Crystal; Space group; Case; Functional; Remark; Result
SrSnS2; Pmn21; (100) surface, 8.3 Å film; SevenNet-l3i5 (machine-learned potential); -; E_surf 0.36 J/m^2
ZrTi2N3; I4/mmm; -; DFT-PBEsol; -; near-Fermi-level density of states (DOS, window half-width ≈ 0.4 eV) 0.393 states/eV per atom
ZrS2Br2; -; Cl substituting for Br in a sheet, 6.25% Cl; HISS; -; "calculated maximum gap around the Fermi energy 2.917 eV; calculated gap between the highest occupied and lowest unoccupied levels 2.917 eV"
YbNi4B; P6/mmm; -; hybrid DFT (HSE06); -; near-Fermi-level density of states (DOS, window half-width ≈ 0.4 eV) 0.610 states/eV per atom
VCuAl; P4/nmm; -; r2SCAN+SOC; -; near-Fermi-level density of states (DOS, window half-width ≈ 0.4 eV) 0.539 states/eV per atom
Sc2In3; P4/m; (110) surface, 10.0 Å film; hybrid DFT (HSE06); doubtful: it includes the strain energy of another functional's geometry; E_surf 1.33 J/m^2
BaPdZn2; Cmcm; -; SevenNet-0 (machine-learned potential); doubtful: it relaxed to a cell whose proportions differ from the given one's by over 8%; E_form -0.48 eV atom⁻¹
GaN; -; Ga-site Eu, 1 in 18; hybrid DFT (HSE06); -; "calculated gap between the highest occupied and lowest unoccupied levels 2.685 eV; net spin magnetisation per cell 6 μB; largest atomic spin magnetic moment 5.951 μB"
Sb3Te2; R-3m; -; DFT-PBEsol; -; near-Fermi-level density of states (DOS, window half-width ≈ 0.4 eV) 0.507 states/eV per atom
Ca2PtO4; Pbam; O-site F (next to 2 Pt), 1 in 16; DFT (r2SCAN); -; substitution energy -0.67 eV
Ag5InSn; C2/c; In-site Al, 1 in 4; DFT (r2SCAN); -; near-Fermi-level density of states (DOS, window half-width ≈ 0.4 eV) 0.249 states/eV per atom
TiRhCu; I4mm; -; DFT-PBEsol; -; lowest optical-branch frequency at the BZ center (negative for an imaginary mode) 178.2 1/cm
Ba3Ca; -; (110) film, about 14 Å thick, with Sr for the outermost Ba; DFT (r2SCAN); -; near-Fermi-level density of states (DOS, window half-width ≈ 0.2 eV) 1.414 states/eV per atom
Mg2MnCl6; C2/m; -; hybrid DFT (HSE06); doubtful: it includes the strain energy of another functional's geometry; E_form -1.87 eV atom⁻¹
NbCo5Al4; P4/mmm; Co-site Ni (site 2 of 3), 1 in 20; MS1; -; near-Fermi-level density of states (DOS, window half-width ≈ 0.4 eV) 0.358 states/eV per atom
Ca2CdAsSb(100) slab; Cmc21; 6.6 Å film; HSEsol; -; calculated electronic band gap 0.73 eV
FeSO4; Pmn21; neutral O vacancy (site 1 of 3), 24-atom cell; DFT-PBEsol; not the ground state; calculated gap between the highest occupied and lowest unoccupied levels 0.061 eV
BaSr3S4; Cmmm; -; PBE0-1/3; -; "calculated maximum gap around the Fermi energy 4.577 eV; calculated gap between the highest occupied and lowest unoccupied levels 4.577 eV"
LuAlB2O6; R-3; O-site N, 1 in 24; PBE0-1/3; -; "calculated gap between the highest occupied and lowest unoccupied levels 5.222 eV; net spin magnetisation per cell 1 μB; largest atomic spin magnetic moment 0.497 μB"
RuIr3O8; R-3; neutral O vacancy (next to 2 Ir and 1 Ru), 24-atom cell; DFT (r2SCAN); doubtful: the average over energy may be far from the value at the Fermi level itself, and can even change the other way; near-Fermi-level density of states (DOS, window half-width ≈ 0.4 eV) 0.608 states/eV per atom
orthorhombic VIr; -; -; hybrid DFT (HSE06); -; "near-Fermi-level density of states (DOS, window half-width ≈ 0.2 eV) 0.161 states/eV per atom; mean Fermi speed 5.188 10⁵ m/s"
Ag5Se2S(100) slab; Imm2; 6.6 Å film; hybrid DFT (HSE06); -; calculated electronic band gap 0.00 eV
InSiTe3; P-31m; Te-site Bi, 1 in 18; r2SCAN+D3(BJ); -; "unit cell dimension a 7.095 Å; lattice parameter c 7.165 Å; average distance from the dopant atom to the nearest neighboring atom 2.653 Å; change in cell volume per atom -0.634 %"
Ba5As2; C2/c; -; DFT-PBEsol; -; bulk modulus K 20 GPa
Ta5GaB2; Fmmm; neutral Ga-on-Ta antisite (3-fold site), 32-atom cell; DFT (r2SCAN); -; "mean outward relaxation of the nearest neighbours around the defect 0.058 Å; largest displacement magnitude among host-lattice atoms 0.155 Å"
ordered Ga0.5Al0.5Sb; I-42d; -; DFT (r2SCAN); -; mh* (harmonic average over directions) 0.139 m₀
Mo6Ag; Fmmm; (100) surface, 7.8 Å film; HSE12s; -; E_vac − EF 3.83 eV
Mg4Au2Sn; R-3m; neutral Mg vacancy (11-fold site), 28-atom cell; optB88-vdW; -; near-Fermi-level density of states (DOS, window half-width ≈ 0.4 eV) 0.346 states/eV per atom
AlN; F-43m; Al-site Na, 1 in 27; DFT-PBEsol; -; substitution energy 7.10 eV
Y3Zn2Al3(110) slab; Cmcm; 8.1 Å film; r2SCAN+D3(BJ)-ATM; -; near-Fermi-level density of states (DOS, window half-width ≈ 0.2 eV) 0.720 states/eV per atom
Sr3Pd8Au; C2/m; neutral Pd vacancy (6-fold site), 36-atom cell, from the pure elements; DFT-PBEsol; -; energy of formation 0.88 eV
Ge8S3Se4Te; Cm; neutral Ge vacancy (site 2 of 8), 48-atom cell, from the pure elements; DFT-PBEsol; -; energy of formation 0.38 eV